DFT results

When Al(111) in contact with corundum-structured Al2O3(11−20) is calculated with r2SCAN+rVV10 (remark: this method failed a lab check: a work of adhesion's change between two substrates), the work of separation (WoS) is 1.07 J/m², the work of adhesion (capped at twice the metal surface energy) is 1.07 J/m² and the θc is 87.7 °. In experiments on Al on Al2O3 (α), the work of adhesion is 0.89 J/m² ((0001) face, liquid metal, in vacuum, sessile drop contact angle). When Sn(100) in contact with SrO(001) is calculated with r2SCAN+rVV10 (remark: this method failed a lab check: a work of adhesion's change between two substrates), the work of separation (WoS) is 0.670 J/m², the work of adhesion (capped at twice the metal surface energy) is 0.672 J/m² and the θc is 82.5 °. When MgCu2(111)/AlAsO4(0001) is calculated with r2SCAN+rVV10 (remark: this method failed a lab check: work of separation), the work of interfacial separation is 1.67 J/m². We ran r2SCAN+rVV10 on Sr2Nb5O9(001)/NbB2(10-11) and found that its work of interfacial separation is 1.59 J/m², its shortest interatomic distance across the interface is 2.26 Å and its V_CPD is -1.32 eV. When F-43m SiGe(110) on Pnma GeSe(001) is calculated with r2SCAN+rVV10, the work of interfacial separation is 1.09 J/m², the shortest interatomic distance across the interface is 2.37 Å and the dipole-induced potential shift at the interface is 0.487 eV. We ran r2SCAN+rVV10 on DyNiSb(110)/KBr(100) and found that its work of interfacial separation is 0.520 J/m², its shortest interatomic distance across the interface is 2.60 Å and its dipole-induced potential shift at the interface is 1.94 eV. When GeAsSe(001)/CaWO4(001) is calculated with r2SCAN+rVV10, the work of interfacial separation is 0.335 J/m², the shortest interatomic distance across the interface is 3.07 Å and the dipole-induced potential shift at the interface is -0.264 eV. When RuO2(100)/Cu(111), lattice match 2 is calculated with r2SCAN+rVV10, the work of interfacial separation is 2.03 J/m², the shortest interatomic distance across the interface is 1.94 Å and the V_CPD is 0.817 eV. We ran r2SCAN+rVV10 on BP(110)/cubic GaN(110) and found that its work of interfacial separation is 4.13 J/m², its shortest interatomic distance across the interface is 1.58 Å and its dipole-induced potential shift at the interface is 1.38 eV. We ran r2SCAN+rVV10 on CaAgP(10-10)/BaSnO3(100) and found that its work of interfacial separation is 2.18 J/m², its shortest interatomic distance across the interface is 2.30 Å and its dipole-induced potential shift at the interface is -1.25 eV. When LaPd3(110)/Mo2GaC(10-10), lattice match 2 is calculated with r2SCAN+rVV10, the work of interfacial separation is 2.67 J/m², the shortest interatomic distance across the interface is 2.10 Å and the V_CPD is -0.121 eV. When WC(11-20)/SrCO3(001), lattice match 2 is calculated with r2SCAN+rVV10 (remark: this method failed a lab check: work of separation), the work of interfacial separation is 1.25 J/m². When F-43m ZnTe(110) on C2/m SrBi2O4(100) is calculated with r2SCAN+rVV10, the work of interfacial separation is 0.306 J/m², the shortest interatomic distance across the interface is 2.05 Å and the dipole-induced potential shift at the interface is 2.06 eV. We ran r2SCAN+rVV10 on AlAs(110)/Si(110) and found that its work of interfacial separation is 2.56 J/m², its shortest interatomic distance across the interface is 2.37 Å and its dipole-induced potential shift at the interface is -0.519 eV. When Cu2CdSnS4(001)/cubic PbTiO3(100) is calculated with r2SCAN+rVV10, the work of interfacial separation is 0.832 J/m², the shortest interatomic distance across the interface is 1.95 Å and the dipole-induced potential shift at the interface is -0.0858 eV. When Sn(100)/Sr4As2O(110) is calculated with r2SCAN+rVV10 (remark: this method failed a lab check: work of separation), the work of interfacial separation is 0.931 J/m². When Ta2AlC(0001)/CaCN2(11-20), lattice match 3 is calculated with r2SCAN+rVV10 (remark: this method failed a lab check: work of separation), the work of interfacial separation is 1.56 J/m². When Al(111)/YB6(111) is calculated with r2SCAN+rVV10, the work of interfacial separation is 1.46 J/m², the shortest interatomic distance across the interface is 2.22 Å and the V_CPD is -0.172 eV. We ran r2SCAN+rVV10 on AlInP2(001) [zincblende (100)]/orthorhombic BaTiO3(100), lattice match 3 and found that its work of interfacial separation is 1.25 J/m², its shortest interatomic distance across the interface is 2.11 Å and its dipole-induced potential shift at the interface is -0.248 eV. We ran r2SCAN+rVV10 on AlInP2(100) [zincblende (110)]/InSe(0001) [P63/mmc] and found that its work of interfacial separation is 0.209 J/m², its shortest interatomic distance across the interface is 3.36 Å and its dipole-induced potential shift at the interface is 0.0672 eV. We ran r2SCAN+rVV10 on Pt(111)/LaMg2(111), lattice match 3 and found that its work of interfacial separation is 4.20 J/m², its shortest interatomic distance across the interface is 2.57 Å and its V_CPD is 2.62 eV. When Pd2B(010)/Cu(100) is calculated with r2SCAN+rVV10, the work of interfacial separation is 2.63 J/m², the shortest interatomic distance across the interface is 2.17 Å and the V_CPD is 0.0726 eV. When CuAu3(100)/AgLaOS(102) is calculated with r2SCAN+rVV10 (remark: this method failed a lab check: work of separation), the work of interfacial separation is 1.61 J/m². We ran r2SCAN+rVV10 on CuCl(110)/Ca2Si(011) and found that its work of interfacial separation is 1.73 J/m², its shortest interatomic distance across the interface is 2.23 Å and its dipole-induced potential shift at the interface is 1.48 eV. We ran r2SCAN+rVV10 on Pr2O2Se(01-11)/Sr2PdO3(001), lattice match 2 and found that its work of interfacial separation is 0.949 J/m², its shortest interatomic distance across the interface is 2.43 Å and its dipole-induced potential shift at the interface is 1.48 eV. We ran r2SCAN+rVV10 on Si(110)/InGaP2(112) [zincblende (110)], lattice match 2 and found that its work of interfacial separation is 2.48 J/m², its shortest interatomic distance across the interface is 2.28 Å and its dipole-induced potential shift at the interface is 0.259 eV. We ran r2SCAN+rVV10 on YB12(110)/ScPdSb(110) (remark: this method failed a lab check: work of separation) and found that its work of interfacial separation is 2.54 J/m². We ran r2SCAN+rVV10 on Fd-3m Ge(100) on Pnma SrHfO3(010) and found that its work of interfacial separation is 1.16 J/m², its shortest interatomic distance across the interface is 1.97 Å and its dipole-induced potential shift at the interface is 3.59 eV. We ran r2SCAN+rVV10 on TbZn(110)/Ra(110) and found that its work of interfacial separation is 1.12 J/m², its shortest interatomic distance across the interface is 3.60 Å and its V_CPD is 1.25 eV. We ran r2SCAN+rVV10 on IrGe(101)/bcc W(110) and found that its work of interfacial separation is 4.68 J/m², its shortest interatomic distance across the interface is 2.54 Å and its V_CPD is 0.143 eV. We ran r2SCAN+rVV10 on BaB2O4(11-20)/cubic GeTe(111) and found that its work of interfacial separation is 0.676 J/m², its shortest interatomic distance across the interface is 2.00 Å and its dipole-induced potential shift at the interface is -1.96 eV. We ran r2SCAN+rVV10 on NdGaO3(001)/Ba2MgWO6(110) and found that its work of interfacial separation is 2.74 J/m², its shortest interatomic distance across the interface is 2.01 Å and its dipole-induced potential shift at the interface is 0.596 eV.